formula; symmetry; case; theory; remark; result
RbAgZnSe2; C2/m, #12; Ni on the Ag site, substituted fraction x = 1/6; HSE06; -; "theoretical energy gap between occupied and unoccupied states 2.331 eV; total spin magnetic moment of the cell 1 μB; max. atomic spin moment ms 1.000 μB"
H4Mn2P2SO9; P1, #1; middle dopant pair; HSE06; not the ground state; "theoretical energy gap between occupied and unoccupied states 2.208 eV; total spin magnetic moment of the cell 16 μB; max. atomic spin moment ms 3.488 μB"
MgCu2SnSe4; I-4; -; WC; doubtful: the k-points may have missed a band edge, or a crossing of bands; theoretical energy gap between occupied and unoccupied states 0.036 eV
TiS3; P21/m; -; LDA+U; -; theoretical energy gap between occupied and unoccupied states 0.127 eV
Fr2KNiF6; I4/mmm, #139; neutral interstitial Ni, 30-atom host supercell; HSE06; -; "theoretical energy gap between occupied and unoccupied states 0.000 eV; total spin magnetic moment of the cell 7 μB; max. atomic spin moment ms 1.785 μB"
Y2HfO5; C2/c, #15; neutral Y vacancy, 32-atom host supercell; LC-ωPBE; -; "theoretical energy gap between occupied and unoccupied states 7.486 eV; total spin magnetic moment of the cell 3 μB; max. atomic spin moment ms 0.869 μB"
tantalum tetratelluride; C2/c, #15; -; HSE06; -; theoretical energy gap between occupied and unoccupied states 0.000 eV
ordered Ga0.375Al0.625P0.625As0.375; Cm, #8; Si on the Al site (site 2 of 5), 20% Si-doped; LDA; -; theoretical energy gap between occupied and unoccupied states 0.000 eV